| formula | space group | system | functional | result |
|---|---|---|---|---|
| InGaN2 | R3m | +2.4% strain applied along the [0001] axis | PET-OMat-S (machine-learned potential) | E_strained − E_unstrained 6.488 meV/atom; σ (uniaxial, tension positive) 6.260 GPa |
| zinc-blende ZnS | F-43m | -0.8% uniaxial strain along [111] | PBE+D3(BJ) | E_strained − E_unstrained 0.467 meV/atom; σ (uniaxial, tension positive) -0.840 GPa |
| InBN2 | P-4m2 | -3% biaxial strain in (001), no Poisson relaxation | PET-OMat-S (machine-learned potential) | E_strained − E_unstrained 26.27 meV/atom; ⟨σ_∥⟩ (tension positive) -14.72 GPa |
| TiSiO4 | I-4m2 | +1.2% uniaxial strain along [110] | PET-OMat-S (machine-learned potential) | E_strained − E_unstrained 0.983 meV/atom; σ (uniaxial, tension positive) 2.570 GPa |
| Cs2PbCl6 | Fm-3m | +2.4% biaxial strain in (001), no Poisson relaxation | PET-MAD-S 1.6+D3(BJ) (machine-learned potential) | E_strained − E_unstrained 2.850 meV/atom; ⟨σ_∥⟩ (tension positive) 0.577 GPa |
| anatase TiO2 | - | +4.5% biaxial strain parallel to (110) | PET-MAD-S 1.6 (machine-learned potential) | E_strained − E_unstrained 29.01 meV/atom; ⟨σ_∥⟩ (tension positive) 9.038 GPa |
| zinc-blende AlP | F-43m | -4.5% biaxial strain parallel to (001) | PBE | E_strained − E_unstrained 36.66 meV/atom; ⟨σ_∥⟩ (tension positive) -6.564 GPa |
| L12 PdCu3 | Pm-3m | +1.6% biaxial strain in (001), no Poisson relaxation | MEAM (force field) | E_strained − E_unstrained 6.120 meV/atom; ⟨σ_∥⟩ (tension positive) 4.882 GPa |
| Al2AsSb | P-4m2 | -1% biaxial strain parallel to (001) | rSCAN | E_strained − E_unstrained 1.716 meV/atom; ⟨σ_∥⟩ (tension positive) -1.056 GPa |
| AlB3N4 | P-4m2 | -2.25% biaxial strain in (100), no Poisson relaxation | PBE+D3(BJ) | E_strained − E_unstrained 20.27 meV/atom; ⟨σ_∥⟩ (tension positive) -21.51 GPa |
| GaAlP2 | P-4m2 | +2% biaxial strain parallel to (001) | GFN1-xTB (tight binding) | E_strained − E_unstrained 5.445 meV/atom; ⟨σ_∥⟩ (tension positive) 1.952 GPa |
| c-BAs | - | +1.5% biaxial strain parallel to (001) | PET-OMAD-S (machine-learned potential) | E_strained − E_unstrained 4.895 meV/atom; ⟨σ_∥⟩ (tension positive) 3.780 GPa |